Simulation summary

We ran r2SCAN on crystalline germanium (Fd-3m) with 2.0×10²⁰ cm⁻³ of arsenic impurities occupying 0.463% of the lattice sites (neutral dopants in a periodic supercell, undoped r2SCAN lattice parameters, without SOC, CBM taken at L) (remark: not checked against measurements; the sampled k-points may miss some valleys) and found that its Fermi level above the conduction band edge is 0.200 eV.